Simulation summary

Q: What does r2SCAN+rVV10 give for orthorhombic Lu₂MgCd₃ (space group Pmm2)?
A: The share of sunlight that a flat surface absorbs is 37 %, the plasmonic quality −ε1/ε2 at 633 nm is 0.74, the reflectance at 633 nm is 59 %, the transmittance of daylight through a film 10 nm thick is 40 % and the contrast of the reflectance between polarisations at 633 nm is 26 points.

Task: estimate the r2SCAN result for trigonal NaNbSeS (space group P3m1).
Answer: formation energy -1.28 eV per atom

Q: What does r2SCAN+rVV10, averaged at 300 K give for AsSeI (space group P21/c)?
A: The mean hole mass is 2.11 mₑ.

Q: What does r2SCAN give for tetragonal LiPdH (space group P4/mmm)?
A: The density is 6.27 g/cm³, the cohesive energy is 3.07 eV/atom and the states at Fermi level is 0.139 per eV per atom.

Task: estimate the r2SCAN result for CsHg2Bi2 (space group I4/mmm).
Answer: density 8.76 g/cm³, energy above competing phases 38 meV/atom, cohesive energy 1.46 eV/atom and states at Fermi level 0.39 per eV per atom

Task: estimate the r2SCAN+rVV10 result for KBO2 (space group R-3c).
Answer: net magnetic moment 0.00 μB per atom

Q: What does r2SCAN give for hexagonal SrPdAg₄ (space group P6̄m2)?
A: The density is 8.30 g/cm³, the energy above competing phases is -19 meV/atom and the states at Fermi level is 0.28 per eV per atom.

Q: What does an independent-particle absorption spectrum (r2SCAN, shifted to HSE06's gap) give for trigonal barium metaantimonate (space group P3̄1m) (remark: by direct transitions alone, 0.53 eV above the indirect gap)?
A: The photon energy at which absorption reaches 1 per μm is 5.36 eV.

Q: What does an optimally tuned hybrid (PBE-based) give for cubic Rb₂PbHgBr₆ (space group Fm3̄m)?
A: The tuned share of exact exchange at short range is 45.4 % and the spread of the Wannier function that it's tuned on is 1.86 Å².

Task: estimate the r2SCAN result for tetragonal BaRh₂P₂ (space group I4/mmm).
Answer: net magnetic moment 0.00 μB per atom

Task: estimate the HSE06 result for K2Se3 (space group Cmc21).
Answer: calculated band gap 1.52 eV

Q: What does r2SCAN+rVV10 give for tetragonal K₂HgSiSe₄ (space group I4̄2m)?
A: The formation energy is -0.91 eV per atom.

Task: estimate the HSE06 result for B2 thallous chloride.
Answer: calculated band gap 2.78 eV
Experimentally, it has a band gap of 3.2 eV (cubic).

Q: What does r2SCAN+rVV10 give for rhombohedral LiTl₂ScCl₆ (space group R3̄)?
A: The formation energy is -1.96 eV per atom.

Task: estimate the DD-r2SCANH with spin-orbit coupling result for 3R-CuRhO₂.
Answer: excess of the least direct gap over the band gap by DD-r2SCANH 0.64 eV

Task: estimate the r2SCAN result for orthorhombic ScTiAlB₂ (space group Amm2).
Answer: phonon-limited resistivity at 300 K along the best direction in r2SCAN 18.82 μΩ cm, ratio of the highest to the lowest resistivity by direction in r2SCAN 1.68, phonon-limited resistivity at 77 K by Ziman's formula in r2SCAN 1.45 μΩ cm, rise of the phonon-limited resistivity with temperature at 300 K 0.48 % per K, Drude lifetime of the electrons at 300 K in r2SCAN 15.8 fs and plasma energy in r2SCAN 3.49 eV